Computed values

Calculations on the homogeneous gas-phase protolytic reaction between SnCl2 and N2H4 producing Sn(NH2NH)Cl and HCl with ωB97M-V//ωB97X-D3(BJ) yield an enthalpy change from reactants to products at 298 K of 72.1 kJ/mol, a ΔGr at 1 bar and 100 °C of 78.2 kJ/mol, a ΔGr at 1 bar and 200 °C of 79.7 kJ/mol, a ΔGr at 1 bar and 300 °C of 80.9 kJ/mol and a ΔGr at 1 bar and 400 °C of 82.0 kJ/mol. With PBE0-D3(BJ)//ωB97X-D3(BJ) (ωB97X-V for some structures), we obtain for the gas-phase reaction MoOF4 + Si(NH2)4 → MoO(NHSi(NH2)3)F3 + HF (second reactant: a molecular model of an amino group; surface modeled: silicon nitride) (remark: not checked against measurements; the new group bends back onto the metal, which a surface may not allow) an enthalpy change from reactants to products at 298 K of -22.9 kJ/mol.